Simulation summary

formula  symmetry  experimental value  method  remark  result
FeCoNi  I4mm  FeCoNi (Fm-3m): Young's modulus 162 GPa (polycrystal); FeCoNi (fcc, Fm-3m): shear modulus 62.1 GPa  SevenNet-0 (machine-learned potential)  doubtful: it relaxed to a cell whose proportions differ from the given one's by over 8%  Hill shear modulus 43.09 GPa; VRH-averaged elastic modulus E 103.2 GPa; C11 116.7 GPa; C12 -4.56 GPa; C13 50.80 GPa; C33 97.35 GPa
CaZnO2  Cmmm  -  DFT (PBEsol)  -  ΔEf -2.15 eV atom⁻¹